DFT results

| formula | symmetry | case | method | result | experimental value |
|---|---|---|---|---|---|
| rhombohedral Br6 Tl2 Zr1 | R-3 | point defect Pb_Tl, 1 in 8 | r2SCAN+rVV10 | total magnetic moment per cell 1 Bohr magnetons; largest local magnetic moment (spin contribution) 0.180 Bohr magnetons | - |
| trigonal tellurium | P3121 | (0001)-oriented surface, 7.9 Å film | BLYP | electron work function 4.7 eV | Te (hexagonal, P3121): work function 4.95 eV |
| rhombohedral Rh4 Ru1 | R-3m | (10-11)-oriented surface, 6.9 Å film | r²SCAN | surface energy 2.7 J m-2 | - |
| orthorhombic Pb4 S2 Se1 Sn2 Te3 | Amm2 | - | HSE06 | ρ 7.044 g/cm3; mean nearest-neighbour distance 2.908 Å; unit-cell edge length a 6.258 Å; b 6.258 Å; c lattice constant 19.17 Å; average distance between Se and its 6 nearest neighbours 3.194 Å | - |